Q: What does HSE give for H7Mg2NaRb2 [I4/mmm]?
A: The calculated least direct gap is 4.36 eV and the calculated band gap with spin-orbit coupling is 4.22 eV.

Q: What does r2SCAN+rVV10 give for HgKSeTl [F-43m]?
A: The calculated least direct gap is 1.49 eV and the calculated band gap with spin-orbit coupling is 1.03 eV.

Task: estimate the HSE result for NaSCN·2H2O [C2/c].
Answer: calculated least direct gap 5.37 eV and calculated band gap with spin-orbit coupling 5.30 eV

Q: What does HSE give for AsIMg2 [R-3m]?
A: The calculated least direct gap is 1.95 eV, the calculated band gap with spin-orbit coupling is 1.11 eV and the calculated least direct gap with spin-orbit coupling is 1.89 eV.

Task: estimate the HSE result for C9H11Cu2N15 [P-1].
Answer: calculated least direct gap 3.13 eV

Task: estimate the HSE result for AcI3 [P63/m].
Answer: calculated least direct gap 3.73 eV, calculated band gap with spin-orbit coupling 3.31 eV and calculated least direct gap with spin-orbit coupling 3.31 eV

Task: estimate the HSE result for Rb2ScU2S6 [C2/m].
Answer: calculated least direct gap 0.71 eV

Q: What does HSE give for C20H18Cr [P21/c]?
A: The calculated least direct gap is 2.28 eV.

Task: estimate the HSE result for Br3HgU [R-3].
Answer: calculated least direct gap 2.56 eV

Task: estimate the HSE result for Ag2HgGeTe4 [I-4].
Answer: calculated least direct gap 0.55 eV, calculated band gap with spin-orbit coupling 0.28 eV and calculated least direct gap with spin-orbit coupling 0.28 eV

Task: estimate the HSE result for AuCl6I [P-1].
Answer: calculated least direct gap 1.88 eV, calculated band gap with spin-orbit coupling 1.68 eV and calculated least direct gap with spin-orbit coupling 1.93 eV

Q: What does HSE give for O4SnTe [Pnc2]?
A: The calculated least direct gap is 3.12 eV, the calculated band gap with spin-orbit coupling is 2.89 eV and the calculated least direct gap with spin-orbit coupling is 3.08 eV.

Q: What does HSE give for RaPbF4 [P4/nmm]?
A: The calculated least direct gap is 5.26 eV, the calculated band gap with spin-orbit coupling is 5.02 eV and the calculated least direct gap with spin-orbit coupling is 5.02 eV.

Task: estimate the r2SCAN+rVV10 result for Bi2CaCdK2 [Ibam].
Answer: calculated least direct gap 0.88 eV and calculated band gap with spin-orbit coupling 0.51 eV

Q: What does HSE give for AgHfS3Tl [P21/m]?
A: The calculated least direct gap is 2.03 eV, the calculated band gap with spin-orbit coupling is 1.93 eV and the calculated least direct gap with spin-orbit coupling is 2.02 eV.

Task: estimate the HSE result for Fr2I6LaLi [Fm-3m].
Answer: calculated least direct gap 4.07 eV, calculated band gap with spin-orbit coupling 3.82 eV and calculated least direct gap with spin-orbit coupling 3.82 eV

Q: What does HSE give for Cd2CuO8P2 [P-1]?
A: The calculated least direct gap is 4.13 eV.

Task: estimate the HSE result for CrF8Li5 [Cmmm].
Answer: calculated least direct gap 6.09 eV

Task: estimate the HSE result for CuTe2Cl [P21/c].
Answer: calculated least direct gap 1.55 eV, calculated band gap with spin-orbit coupling 1.17 eV and calculated least direct gap with spin-orbit coupling 1.54 eV
In the lab, CuTe2Cl (P21/c) shows an optical gap of 1.2 eV (single crystal, 298 K, spectral reflectance).

Q: What does HSE give for UI3Br [Cmcm]?
A: The calculated least direct gap is 2.66 eV.

Task: estimate the HSE result for Cs2Ge2Hg3S8 [P-1].
Answer: calculated least direct gap 2.98 eV, calculated band gap with spin-orbit coupling 2.98 eV and calculated least direct gap with spin-orbit coupling 2.98 eV

Task: estimate the HSE result for BiLaO3 [P21/c].
Answer: calculated least direct gap 2.93 eV, calculated band gap with spin-orbit coupling 2.65 eV and calculated least direct gap with spin-orbit coupling 2.65 eV

Q: What does r2SCAN+U give for CaYFe2O6 [Pmn21]?
A: The calculated least direct gap is 0.63 eV.

Task: estimate the HSE result for AgGa4Te7 [Pmn21].
Answer: calculated least direct gap 0.65 eV